At the DFT (LDA) level, magnesium hafnate (MgHfO₃) (Cm, no. 8) shows an electron band mass of 1.56 m0.
According to DFT-PBEsol, CdN2 (I4/mmm) has an electron band mass of 2.54 m0.